tetragonal strontium aluminum niobate in #123 by r2SCAN => lattice parameter along the a axis 3.931 Å, length of lattice vector c 7.791 Å, D_calc 5.395 g/cm³, mean nearest-neighbor separation 2.083 Å, shortest O nearest-neighbour distance 1.941 Å, maximum distance from O to its first-shell neighbors 1.965 Å
tetragonal strontium zirconium trioxide by LDA (remark: doubtful: it includes the strain energy of another functional's geometry) => total-energy difference E − E_Imma 6.54 meV atom⁻¹